r2SCAN+rVV10 run on H-covered Si(001)-2×1 with rebonded SB steps, reaction AsH3(g) + H* → AsH2* + H2(g) (exchange with a surface group; the two bonds swap partners) at a surface Si atom that is rebonded to a step, 4.73 nm² cell (remark: not checked against measurements) finished: adsorption energy before reaction (negative if bound) = -0.25 eV, reaction energy ΔE, separated reactants → separated products = -0.40 eV, ΔE_rxn from the separated reactants to the adsorbed products, prior to desorption = -0.44 eV, E_des (product) = 0.04 eV
PBEsol + non-self-consistent spin-orbit coupling on rescaled r2SCAN geometries run on WSi₂ (I4/mmm, #139), free-standing [001] NW (diameter 0.63 nm), 18-atom W₆Si₁₂ repeat unit, axial transport at 300 K (remark: not checked against measurements) finished: Sharvin conductance = 3.05 G₀, conductance per unit cross-section in the ballistic limit = 0.764 ×10¹⁵ S/m², bulk-normalized ballistic conductance per area = 5.17, fraction of bulk conductivity at the same constant scattering time = 2.32